PBEsol at r2SCAN's lattice gives the C(B)-C(B) complex in cubic boron nitride (orthorhombic C_2v center, charge q = 0) a mean distance from C to 3 N neighbours (for the other of the defect's two C) of 1.472 Å and a mean distance from C to 3 N neighbours (for one of the defect's two C) of 1.472 Å.